An isolated Ta solute atom in Hf3CN2 [#71] was studied in r²SCAN, where its dilute heat of solution of Ta equals -0.62 eV, its dissolution energy of tantalum at saturation equals 0.40 eV and its ΔV per Ta atom equals -2.2 Å^3.

Within HSE06, KFeH4P4O14 [#2] is found to have a calculated energy band gap of 4.41 eV.

In32RhS31 [#1] was studied in HSE06, where its calculated energy band gap equals 1.14 eV.

Nb3Cr3C [Fd-3m] was studied in r²SCAN, where its net magnetization equals 0.00 μ_B/atom.

CaCu4Ga2(112) [#139] was studied in r²SCAN, where its r²SCAN adsorption energy E_ads of molecularly adsorbed N2 equals -0.27 eV.

NdCu3S3 [#162] was studied in r²SCAN (remark: 4f moments left out), where its net magnetization equals 0.00 μ_B/atom.

Li2PbSiO4 [P3121] was studied in HSE06, where its calculated minimum direct band gap equals 4.33 eV.

Cu24CoSn4W3S32 [#121] was studied in r²SCAN, where its density ρ equals 5.07 g/cm³, its signed distance to the hull of all other phases (positive above) equals 44 meV per atom, its cohesion energy equals 4.01 eV atom⁻¹ and its DOS(EF) equals 0.15 per eV per atom.

Within G0W0 from r2SCAN, BaPbSi2O6 [Cmcm] (atoms: as cut) is found to have a quasi-particle gap from single-shot GW of 6.35 eV.

CoNiSb2(10-10) [#164] was studied in r²SCAN, where its vacuum work function equals 4.79 eV.

Within r²SCAN, Mg2Al7 [#162] is found to have a lowest antisite pair formation energy of -0.03 eV.

HfTa2C3 [#164] was studied in r²SCAN, where its V/N equals 11.5 Å³/atom.

Within r²SCAN, Nb8FeRh23 [#123] is found to have a highest magnetic moment on any atom of 2.86 μ_B, a magnetisation μ0M of 0.00 T, a magnitude of the spin polarization at the Fermi level of 0.00 % and an energy gain of the FM state over the most stable alternative spin configuration of -4 meV per magnetic atom.

Within r²SCAN, Rb2In2B2P4O16(OH)2 [#2] is found to have a density ρ of 3.72 g/cm³, a signed distance to the hull of all other phases (positive above) of -13 meV per atom and a cohesion energy of 5.24 eV atom⁻¹.

NaBiCl4 [#13] was studied in r²SCAN, where its bulk modulus B equals 21 GPa.

CuGaGeTe4(211) [#82] was studied in r²SCAN (remark: may be polar), where its surface energy σ equals 0.41 J/m^2.